First-principles data

r2SCAN+rVV10 gives AuBiSe2 (No. 12) (nonmagnetic calculation) a volume of 24 Å³/atom.